Simulation summary

DFT (PBE) predicts that BaSnZr2O6 in #123 (remark: doubtful: it includes the strain energy of another functional's geometry) has an enthalpy of formation of -2.77 eV/atom. MACE-MPA-0 (machine-learned potential) gives TaVC2 in P-6 an enthalpy of formation of -0.08 eV/atom. PBE+D3(BJ) gives PtZrS4 in #164 an enthalpy of formation of -1.06 eV/atom. PBE+U predicts that FeV2P2O10 in #14 has an enthalpy of formation of -2.52 eV/atom. PBE+U gives Mn4HgGaO7 in P63/mmc an enthalpy of formation of -1.70 eV/atom. In the lab, HfN (B1, Fm-3m) shows a formation enthalpy of -88.2 kcal/mol (298 K). PET-OMAD-S (machine-learned potential) gives HfN in P63/mmc an enthalpy of formation of -1.91 eV/atom. DFT (r2SCAN) predicts that TiWCoAl5 in #123 has an enthalpy of formation of -0.19 eV/atom. When InSe (phase not stated) is measured, the formation enthalpy is -28 kcal/mol (298 K). DFT (PBE) gives indium(II) selenide in #194 (remark: doubtful: it includes the strain energy of another functional's geometry) an enthalpy of formation of -0.43 eV/atom.